Rh4TiIn3 (P4/mmm) by BEEF-vdW -> formation enthalpy -0.53 eV atom⁻¹
YAgTe2 (P2/m) by MACE-MPA-0 (machine-learned potential) -> formation enthalpy -0.95 eV atom⁻¹
AuRb2Br3Cl (Amm2) by r2SCAN+rVV10 -> formation enthalpy -1.42 eV atom⁻¹
NbLaCa2O6 (I4/m) by HSE06 -> formation enthalpy -2.99 eV atom⁻¹